Computed values

With PW91, we obtain for HfZr$_5$N$_6$ in P$\bar{6}$m2 a density of states within about 0.4 eV of the Fermi level of 0.271 states/eV per atom. Calculations on Hf3CN2 in C2/m with WC yield a density of states within about 0.4 eV of the Fermi level of 0.255 states/eV per atom. Calculations on Fe$_3$CuZn$_4$ in Im$\bar{3}$m with GGA-PBE (remark: not the ground state) yield a density of states within about 0.4 eV of the Fermi level of 1.052 states/eV per atom and a largest spin moment on one atom of 2.400 μB. With LDA, we obtain for Ti$_2$GeSi$_3$ in P2/c (+1% isotropic strain within the (001) plane) a density of states within about 0.4 eV of the Fermi level of 0.353 states/eV per atom. With GGA-PBEsol, we obtain for MgVPCl in P4/mmm (remark: doubtful) a density of states within about 0.4 eV of the Fermi level of 0.708 states/eV per atom. Calculations on Re$_2$Se$_3$Te in P3m1 (in the unit cell of W$_2$Se$_3$Te) with PBE+D3(BJ) yield a density of states within about 0.4 eV of the Fermi level of 0.826 states/eV per atom, a spin polarisation near the Fermi level of 4.16 % and a largest spin moment on one atom of 0.239 μB. Calculations on Ti$_3$TaNb$_4$Ru$_8$ in P4mm (+0.5% isotropic strain within the (100) plane) with GGA-PBE yield a density of states within about 0.4 eV of the Fermi level of 0.788 states/eV per atom and a mean in-plane stress, positive in tension of 1.963 GPa. Calculations on Lu2Ni3Si5 in Ibam with r²SCAN yield a density of states within about 0.4 eV of the Fermi level of 0.251 states/eV per atom.